Calculated properties

When orthorhombic Al2Ti in Cmmm ((011) surface on top, [100] current flow, single-crystal, purely diffuse surfaces, a the shorter of the a and b axes) is calculated with r²SCAN + a Boltzmann size-effect model (remark: not checked against measurements; its bulk resistivity comes from a calculation that missed its lab check), the electrical resistivity as a 5 nm thin film at 295 K is 22.6 micro-ohm cm, the electrical resistivity as a 10 nm thin film at 295 K is 17.3 micro-ohm cm and the electrical resistivity as a 20 nm thin film at 295 K is 14.6 micro-ohm cm.
We ran r²SCAN + a Boltzmann size-effect model on L12 ScGa3 in Pm-3m (single-crystalline, (110) top surface, I ∥ [001], specularity parameter p = 0 at all surfaces) (remark: not checked against measurements; its bulk resistivity comes from a calculation that missed its lab check) and found that its electrical resistivity as a 5 nm thin film at 295 K is 23.1 micro-ohm cm, its electrical resistivity as a 10 nm thin film at 295 K is 17.8 micro-ohm cm and its electrical resistivity as a 20 nm thin film at 295 K is 15.0 micro-ohm cm.